Simulation summary

Mg₃SnSSe₃ [Cm] | WC | calculated E_g 1.01 eV
boron nitride [F4̄3m], substitutional lead impurity at the boron site, 1 in 27 | DFT (LDA) | calculated largest E_g near the Fermi energy 3.583 eV | calculated E_LUMO − E_HOMO 0.000 eV; vs lab value: undoped BN (cubic, F-43m): band gap = 6.5 eV
ordered SrZn₂Ge₀.₅Si₁.₅ [P4̄m2] | DFT-PBEsol | calculated E_g 0.00 eV
Li₂MnSnSe₄ [I4̄], substitutional chromium impurity at the manganese site, 1 in 4 | PBEsol+DMFT | largest long-lived d-shell local moment in the paramagnetic state 4.797 Bohr magnetons | largest equal-time local magnetic moment of any d shell 4.819 Bohr magnetons
BeCu₂I₄ [I4̄2m], neutral iodine self-interstitial, 35-atom cell, from the pure elements | DFT-HSE06 (remark: doubtful: it includes the strain energy of another functional's geometry) | energy of formation 2.51 eV
Sc₅SnTe₅(100) slab [C2/m], 12.2 Å film | DFT-PBEsol | surface formation energy 1.08 J/m^2
Cs₂KZrOF₅ [I4mm] | DFT-r2SCAN | unit-cell edge length a 6.555 angstrom | cell parameter along the c axis 9.344 angstrom
Ti₂Al [I4/mmm], substitutional lead impurity at the aluminum site, 1 in 9 | DFT-PBEsol | mean density of states in a window of roughly ±0.4 eV centred on E_F 0.991 states/eV per atom
Zr3Co8Ni [Cm], neutral Zr vacancy (next to 12 Co and 4 Zr), 36-atom cell, from the pure elements | DFT-HSE06 (remark: doubtful: it includes the strain energy of another functional's geometry) | energy of formation 1.01 eV
triniobium octabromide, neutral bromine vacancy (site 3 of 4) in a sheet, 33-atom cell | DFT-r2SCAN (remark: doubtful) | WF 4.60 eV
ordered Sn₀.₃₇₅Ge₀.₆₂₅Se [Cm] | rev-vdW-DF2 | atomic volume 25.0 Å3/atom
Al₆N₃P₂As [Pm], neutral nitrogen on the phosphorus site (site 1 of 2), 24-atom cell | DFT-HSE06 | calculated largest E_g near the Fermi energy 0.637 eV | calculated E_LUMO − E_HOMO 0.637 eV